Simulation summary

We ran PBEsol on C2 Cu1 Na1 [P4/mmm] and found that its min. optical phonon freq. at Γ (imag. as negative) is 93.43 cm^-1. We ran PET-OMat-S (machine-learned potential) on ordered MgTe0.25Se0.75 [Pm-3m] and found that its min. optical phonon freq. at Γ (imag. as negative) is 53.05 cm^-1.